DFT results

In<sub>3</sub>AlGa<sub>2</sub>Sb<sub>6</sub> in C2, no. 5 by DFT-PBEsol => average volume per atom 32 Å3/atom